- RbBSe3 (P21/c), Br on Se's site, site 4e at 0.04 0.69 0.86: r2SCAN+rVV10 with HSE06 band edges zero-phonon transition energy for electron capture by the q = 0 defect 1.14 eV, lattice relaxation energy for electron capture by the 0 charge state 0.69 eV, mean phonon energy E_ph for capture of an electron by the 0 charge state 27 meV, lower bound on the Huang–Rhys factor S for electron capture in charge state 0 25.1, classical CC-diagram barrier to nonradiative electron trapping by a defect of charge 0 0.07 eV
- rutile SnO2 (P4_2/mnm), vacancy–vacancy complex (V_O–V_Sn): DFT-HSE06 (remark: v_O–v_Sn can rearrange into a lower defect; shallow levels aren't counted) most negative stable charge state -2 e
- C5H10ErNO8(10-2) (P2_1), outermost layer H (out of HO), subsurface H, O (out of 3 O), H2N (out of H4NO), a half-occupied layer of C, CH, H, H (out of CHO), O (out of HO2), HO (out of HO2), CO (out of CHO), a half-occupied layer of C, H2O (out of H4NO), 2 O (out of 3 O), Er, C, O (out of HO) and HO: r2SCAN+rVV10 surface energy σ 0.39 J m⁻²
- alpha-MnMoO4-type CrVO4 (C2/m), (110) surface, ending in O over O and Cr, from the bulk band edges: r2SCAN+U E_vac − E_VBM 6.55 eV